DFT results

Formula, Symmetry, Case, Functional, min. Al-N distance at max. stress (neighbors defined at zero strain) [Å], Longest Al-N distance at maximum stress among pairs that are neighbours in the undeformed lattice [Å], min. Sc-N distance at max. stress (neighbors defined at zero strain) [Å], Longest Sc-N distance at maximum stress among pairs that are neighbours in the undeformed lattice [Å]
aluminum nitride (AlN), "P6_3mc, #186", "ordered substitutional alloy with Sc occupying 1/2 of the Al sites, wurtzite structure, neutral AlScN2 cell of symmetry P3m1, Sc fills whole (0001) planes, in shear on (10-10) along [-12-10], other stresses relaxed", DFT-r2SCAN, 1.87, 2.05, 2.02, 2.16